Simulation summary

According to DFT-PBEsol, a (001)-oriented surface of Ni4Al [I4/m] (film 3.5 angstroms in thickness) has a density of states within about 0.2 eV of the Fermi level of 1.491 states/eV per atom.
At the DFT-r2SCAN level, a (001)-oriented surface of Ta4Nb [I4/m] (film 11.5 angstroms in thickness) shows a density of states within about 0.2 eV of the Fermi level of 0.984 states/eV per atom.
At the DFT-r2SCAN level, a (100)-oriented surface of YZrBi [I4/mmm] (film 6.4 angstroms in thickness) (remark: doubtful) shows a density of states within about 0.2 eV of the Fermi level of 1.367 states/eV per atom.
At the WC level, TiNbAl [P6_3/mmc] shows a density of states within about 0.2 eV of the Fermi level of 0.461 states/eV per atom.
At the DFT-PBEsol level, a (110)-oriented surface of TiRuPtAl [P4mm] (film 6.6 angstroms in thickness) shows a density of states within about 0.2 eV of the Fermi level of 0.459 states/eV per atom.
According to DFT-HSE06, Ir3Rh2 [I4/mmm] has a density of states within about 0.2 eV of the Fermi level of 0.830 states/eV per atom.
According to HSE06+D3(BJ), a nanosheet of Mo3VSe7Te [Cm] (1-layer slab) has a density of states within about 0.2 eV of the Fermi level of 0.412 states/eV per atom.
At the DFT-HSE06 level, Ag4Al3 [Immm] shows a density of states within about 0.2 eV of the Fermi level of 0.225 states/eV per atom.
According to AM05, V2Pt [I4/mmm] has a density of states within about 0.2 eV of the Fermi level of 1.196 states/eV per atom and a mean Fermi velocity of 2.833 10⁵ m/s.
At the DFT-PBEsol level, a (100)-oriented surface of BaAu2InBi [I-4m2] (film 7.0 angstroms in thickness) shows a density of states within about 0.2 eV of the Fermi level of 0.531 states/eV per atom.
According to DFT-PBEsol, a (101)-oriented surface of Fe4Al3 [I4/mmm] (film 8.7 angstroms in thickness) has a density of states within about 0.2 eV of the Fermi level of 0.734 states/eV per atom, a spin polarisation near the Fermi level of -21.22 % and a largest spin moment on one atom of 2.582 μB.
According to HISS, MgVRu2 [P4/mmm] has a density of states within about 0.2 eV of the Fermi level of 0.413 states/eV per atom and a mean Fermi velocity of 5.537 10⁵ m/s.
At the DFT-HSE06 level, a (001)-oriented surface of Au3GaSn [P2_1/m] (film 8.6 angstroms in thickness) shows a density of states within about 0.2 eV of the Fermi level of 0.348 states/eV per atom.
At the GAM level, the (10-10) surface of IrGa2 [P-62m] (18.4 Å film) shows a density of states within about 0.2 eV of the Fermi level of 0.399 states/eV per atom.
At the DFT-PBEsol level, a film with its surfaces parallel to the (110) planes of Sc2HfGa (thickness: approx. 9 Å, indexing: ordered cell) shows a density of states within about 0.2 eV of the Fermi level of 1.242 states/eV per atom.
At the DFT-PBEsol level, a (10-10)-oriented surface of Mg3RuPd2Sn3 [P-62m] (film 19.7 angstroms in thickness) (remark: doubtful) shows a density of states within about 0.2 eV of the Fermi level of 0.488 states/eV per atom.
At the DFT-r2SCAN level, a (10-10)-oriented surface of Mg4Pt2PdAu [R-3m] (film 3.9 angstroms in thickness) (remark: doubtful) shows a density of states within about 0.2 eV of the Fermi level of 0.327 states/eV per atom.
According to DFT-r2SCAN, Co2PdAl3 [P4/mmm] has a density of states within about 0.2 eV of the Fermi level of 0.297 states/eV per atom.
At the HSEsol level, a (10-11)-oriented surface of Cr2Pd2C [R-3m] (film 4.8 angstroms in thickness) shows a density of states within about 0.2 eV of the Fermi level of 0.336 states/eV per atom, a spin polarisation near the Fermi level of 68.07 % and a largest spin moment on one atom of 3.084 μB.
At the DFT-HSE06 level, a (010)-oriented surface of Ca3Pd [Pnma] (film 9.6 angstroms in thickness) shows a density of states within about 0.2 eV of the Fermi level of 0.572 states/eV per atom.
According to DFT (LDA), a (001)-oriented surface of YSc2Te4 [C2/m] (film 19.2 angstroms in thickness) has a density of states within about 0.2 eV of the Fermi level of 0.549 states/eV per atom.
According to DFT-PBEsol, the (110) surface of VMo3 [Fm-3m] (4.4 Å film) has a density of states within about 0.2 eV of the Fermi level of 1.276 states/eV per atom.
According to DFT (LDA), a (0001)-oriented surface of RhZn2Ga [P6_3/mmc] (film 15.8 angstroms in thickness) has a density of states within about 0.2 eV of the Fermi level of 0.471 states/eV per atom.
According to DFT-HSE06, the (110) surface of Y4ScAg5 [P4/mmm] (5.0 Å film) has a density of states within about 0.2 eV of the Fermi level of 0.814 states/eV per atom.
At the rVV10 level, a sheet of NbSeTe [R3m] (2 layers) shows a density of states within about 0.2 eV of the Fermi level of 1.065 states/eV per atom.
According to WC, TiTaWAl [P4mm] has a density of states within about 0.2 eV of the Fermi level of 0.574 states/eV per atom and a mean Fermi velocity of 2.909 10⁵ m/s.
According to DFT-HSE06, a (100)-oriented surface of BaIrSnGe [P4/nmm] (film 10.5 angstroms in thickness) has a density of states within about 0.2 eV of the Fermi level of 0.345 states/eV per atom.
At the DFT-HSE06 level, a (001)-oriented surface of NbV2Ga2 [C2/m] (film 4.8 angstroms in thickness) shows a density of states within about 0.2 eV of the Fermi level of 0.396 states/eV per atom, a spin polarisation near the Fermi level of 1.41 % and a largest spin moment on one atom of 2.412 μB.
According to vdW-DF2, a (100)-oriented surface of UIr2Ge2 [P4/nmm] (film 8.3 angstroms in thickness) (remark: not the ground state) has a density of states within about 0.2 eV of the Fermi level of 0.885 states/eV per atom, a spin polarisation near the Fermi level of 44.64 % and a largest spin moment on one atom of 1.914 μB.
According to DFT-PBEsol, a (110)-oriented surface of VW2GeSi5 [I4mm] (film 9.0 angstroms in thickness) has a density of states within about 0.2 eV of the Fermi level of 0.652 states/eV per atom.
According to DFT-r2SCAN, a (110)-oriented surface of Sc5RhIn4 [P4/mmm] (film 8.9 angstroms in thickness) (remark: doubtful) has a density of states within about 0.2 eV of the Fermi level of 0.738 states/eV per atom and a spin polarisation near the Fermi level of 5.33 %.
At the HSEsol+SOC level, a (11-20)-oriented surface of TaW2MoN4 [P-6m2] (film 4.3 angstroms in thickness) shows a density of states within about 0.2 eV of the Fermi level of 0.317 states/eV per atom.